Formula & Symmetry & System & Method & Remark & Result & experiment \\
\hline
Sc4PdIn3 & - & slab model of the (110) surface, thickness t ≈ 9 Å (ordered-cell indices) & HSE & - & density of states within about 0.2 eV of the Fermi level 0.505 states/eV per atom & - \\
rhombohedral ScCu9Ga2 & #166 & substitutional Al on the Ga site, 1-in-8 replacement & HSE & - & density of states within about 0.4 eV of the Fermi level 0.398 states/eV per atom & - \\
orthorhombic Cd5S3Se2 & #71 & substitutional Bi on the S site (site 1 of 2), 1-in-9 replacement & r²SCAN & - & lattice constant a 3.965 Å; lattice constant b 5.615 Å; lattice constant c 19.82 Å; mean distance from the doped site to its 6 nearest neighbours 2.963 Å; change in volume per atom 3.345 % & - \\
chalcopyrite ZnGeP2 & - & - & MACE-MPA-0 (machine-learned potential) & - & elastic constant C44 43.93 GPa; Poisson's ratio (Hill average) 0.304; longitudinal speed of sound in a polycrystal 5.452 km/s; transverse speed of sound in a polycrystal 2.892 km/s; elastic Debye temperature 351.1 K & Debye temperature = 420 K (chalcopyrite) \\
tetragonal CsBaTeF & #129 & - & r²SCAN & - & energy of formation -2.4 eV per atom & - \\
Sr2PbB3P3O15 & C2 & - & MACE-MPA-0 (machine-learned potential) & - & energy of formation -2.7 eV per atom & - \\
tetragonal Ti2Mn2Rh2GaAl & #115 & neutral Rh on the Ti site (site 2 of 2), 32-atom simulation cell & GGA-PBEsol & - & density of states within about 0.4 eV of the Fermi level 0.846 states/eV per atom; spin polarisation near the Fermi level -49.75 %; net spin moment of the cell 6.462 μB; largest spin moment on one atom 1.629 μB & - \\
Zr2NiP2 & P63/mmc & (11-20) surface, 7.5 Å film & r²SCAN & - & surface energy 2.1 J/m² & - \\
Ba2YHfO6 & Fm-3m & neutral Ba vacancy, 40-atom cell & r2SCAN+rVV10 & - & density of states within about 0.4 eV of the Fermi level 0.916 states/eV per atom & - \\
rhombohedral CsCd2BO3Cl2 & #155 & - & SevenNet-l3i5 (machine-learned potential) & - & volume 29 Å³ per atom & - \\
tetragonal CaMnRuGe2 & #119 & - & HSE & doubtful: it includes the strain energy of another functional's geometry & energy of formation -0.5 eV per atom & - \\
orthorhombic Gd3AlO6 & #36 & neutral Cu interstitial defect, 40-atom simulation cell & PBE0 & - & calculated widest gap near the Fermi level 3.063 eV; calculated gap between filled and empty levels 1.703 eV; largest spin moment on one atom 6.923 μB & - \\